Computed values

1. H-terminated Si(100)-(2×1), one H per surface dimer atom, reaction RuCpEt(CO)2 → Ru(C5H5)Et(CO)* + CO (RuCpEt(CO)2 = dicarbonyl(cyclopentadienyl)(ethyl)ruthenium), 1.18 nm² supercell: ωB97M-V//r2SCAN+rVV10 (remark: r2SCAN+rVV10 missed its lab check on barriers; a lower path may exist) activation barrier (from the adsorbed state) 2.49 eV, transition-state energy (relative to the separated reactants) 1.86 eV
2. bare TiN(100), reaction Mo(C6H6)2 → C12H11Mo* + H* (by C-H scission, on the surface's metal atoms), 1.16 nm² cell: RPBE//r2SCAN+rVV10 (remark: r2SCAN+rVV10 missed its lab check on barriers) activation barrier (from the adsorbed state) 1.40 eV
3. hydroxylated (101) surface of α-cristobalite SiO$_{2}$, 4.9 OH nm⁻², all single silanols, reaction O-SiH2(NEt2)* + H2O → O-SiH2(OH)* + HNEt2 (co-reactant's ligand exchange; following O-H* + SiH2(NEt2)2 → O-SiH2(NEt2)* + HNEt2; the grafted Si is bonded to one O of the surface), 1.63 nm² surface cell: RPBE//r2SCAN+rVV10 (remark: r2SCAN+rVV10 missed its lab check on barriers; the saddle covers only part of the step) activation barrier (from the adsorbed state) 0.75 eV, transition-state energy (relative to the separated reactants) 0.42 eV, reverse barrier (from the adsorbed products) 1.28 eV, overall barrier (largest rise from any state to a later one, desorption included) 0.75 eV
4. amorphous Ta2O5 with 4.7 OH per nm², reaction O-H* + HfCp2Me2 → O-Hf(C5H5)2Me* + CH4 (HfCp2Me2 = bis(cyclopentadienyl)dimethylhafnium), 1.27 nm² cell: ωB97M-V//r2SCAN+rVV10 (remark: r2SCAN+rVV10 missed its lab check on barriers; one patch of a glass that a learned potential made; the saddle covers only part of the step; the slab has a lower form) activation barrier (from the adsorbed state) 0.58 eV, transition-state energy (relative to the separated reactants) -0.89 eV